Calculated properties

We ran r²SCAN on the (001) surface of Ti2NiO5 (Cmcm, orthorhombic) (14.8 Å thin film) and found that its calculated band-gap energy is 1.51 eV.
We ran HSE06+D3(BJ) on Pd3Ti2Te8Se2 (P3m1, trigonal) and found that its average DOS within approximately ±0.4 eV of the Fermi level is 0.452 states/eV per atom.
When a neutral B vacancy (site 2 of 3) in MoNbTa2B4 (Amm2, orthorhombic) (24-site supercell, all Δμ = 0 relative to the elemental phases) is calculated with HSE (remark: doubtful: it includes the strain energy of another functional's geometry), the E_f is 1.98 eV.
We ran r2SCAN+SOC on Na2CsF3 (Immm, orthorhombic) and found that its average volume per atom is 17.3 Å³/atom.
When the (100) surface of Mo4W2TaTi2 (C2/m, monoclinic) (12.7 Å thin film) is calculated with HSE12s, the average DOS within approximately ±0.2 eV of the Fermi level is 0.706 states/eV per atom.
When the (0001) surface of D019 Ir3Mo (4.4 Å thin film) is calculated with optB88-vdW, the work function φ is 4.90 eV.
When the (100) surface of IrLaSbO (P4/nmm, tetragonal) (8.4 Å thin film) is calculated with DFT-LDA (remark: doubtful: it includes the strain energy of another functional's geometry), the surface energy σ is 1.20 J/m2.
When F substituting for O (site 3 of 3) in Ca3SiO5 (P63mc) (1 in 20) is calculated with r2SCAN+D3(BJ), the net μ_spin per cell is 1 μB and the maximum atom-resolved spin moment is 0.067 μB.
When a neutral Se vacancy (site 3 of 5) in GaIn7Te3Se5 (P3m1, trigonal) (48-site supercell, all Δμ = 0 relative to the elemental phases) is calculated with r2SCAN+D3(BJ), the E_f is 2.84 eV.
When MoV5Si2 (P-4m2, tetragonal) is calculated with AM05, the average DOS within approximately ±0.4 eV of the Fermi level is 1.081 states/eV per atom.
We ran PET-OMat-S (machine-learned potential) on ScAl3N4 (P-43m) and found that its G_VRH is 83.10 GPa, its E_Hill is 214.4 GPa, its energy of mixing ΔE_mix (reference states: AlN and ScN, both in space group F-43m) is 89.05 meV atom⁻¹, its ν (Hill average) is 0.290, its longitudinal wave velocity of the polycrystalline aggregate is 9.301 km s⁻¹ and its polycrystalline shear wave velocity is 5.056 km s⁻¹.
We ran SG4 on the (11-20) surface of In5NAs3Sb (R3m, rhombohedral) (8.4 Å thin film) and found that its calculated band-gap energy is 0.53 eV.